1. Cu4Mg8Al3SiSe16 (P-42m): r2SCANh calculated Eg (with SOC) 1.21 eV, D_calc 3.94 g cm⁻³, decomposition energy (negative if stable) 63 meV/atom
2. Mg2PI (P-3m1): HSE calculated Eg (with SOC) 3.06 eV, decomposition energy (negative if stable) 24 meV/atom
3. TlMg3Zn8Te12 (P1): HSEsol calculated Eg (with SOC) 0.79 eV, D_calc 5.36 g cm⁻³, decomposition energy (negative if stable) 45 meV/atom
4. Rb8FeSb7S16 (C2): HSE calculated Eg (with SOC) 2.04 eV
5. Li6Ba8Mg2NF23 (I4/mmm): HSE calculated Eg (with SOC) 3.73 eV
6. TlAg3Mg8Ga4Se16 (Imm2): HSEsol calculated Eg (with SOC) 1.46 eV, D_calc 4.59 g cm⁻³, decomposition energy (negative if stable) 50 meV/atom
7. Ca8PtGe15O40 (C2): r2SCANh calculated Eg (with SOC) 3.97 eV, D_calc 5.37 g cm⁻³, decomposition energy (negative if stable) -1 meV/atom
8. Cs20BiAs3S16F8 (Cm): HSEsol calculated Eg (with SOC) 2.73 eV, D_calc 3.70 g cm⁻³, decomposition energy (negative if stable) 65 meV/atom